First-principles data

| Formula | Case | Functional | Average interatomic distance in the bonds that stretch [Å] |
|---|---|---|---|
| α-cristobalite SiO2(101) with a single-silanol density of 4.9 nm⁻² | band of the O-H stretch of OH bonded to Hf (the 3rd highest in wavenumber of 3 such; one mode per cell) at the reacting site before the step Hf-O-H* + AlMe3 → Hf-O-AlMe2* + CH4 (earlier: HfCl4 binds at O-H and loses Cl as HCl, then H2O replaces the grafted group's Cl with OH, releasing HCl (three times)), in-plane cell area of 1.6 nm² | PBEsol | 0.973 |